formula, symmetry, system, method, remark, average volume per atom [Å³ per atom]
monoclinic InTlCaBrCl3, No. 8, -, DFT (PBEsol), -, 30.9
tetragonal Al3BN2P2, No. 115, +1.6% biaxial strain in the (001) plane, PET-OMat-S+D3(BJ) (machine-learned potential), -, 12.9
monoclinic Mo5Ta, No. 12, -, EAM (force field), -, 15.9
BaCaOTe, P63mc, -, LC-ωPBE, -, 30.8
GaMo2C MAX phase, No. 194, -, TPSS, -, 13.2
Zn2PBr, P-4m2, -, DFT (PBEsol), -, 22.8
rhombohedral SiGe, No. 146, at 5 GPa, BLYP, -, 20.1
FeTaSe3, P21/m, -, HSE06+D3(BJ), not the ground state, 20.8
YNi2In, R-3m, -, BLYP, -, 19.2
tetragonal ZnMgO2, No. 115, -2% biaxial strain in the (001) plane, DFT (PBEsol), -, 11.7
orthorhombic TiPb2Se2S2, No. 42, -, DFT (PBEsol), -, 29.3
cubic Al2NiRh, No. 225, -, DFT (PBEsol), -, 12.6